When CsKCl2F2 (I4mm) is calculated with r²SCAN with spin–orbit coupling, the valence-band spin splitting is 0.00 meV and the spin splitting of the conduction band is 0.00 meV.